Computed values

With LDA, we obtain for BaAlGa2Si (I4mm) (remark: doubtful: it includes the strain energy of another functional's geometry) an enthalpy of mixing ΔH_mix from the I4mm end members BaGa3Si and BaAl3Si of 3.142 meV atom⁻¹.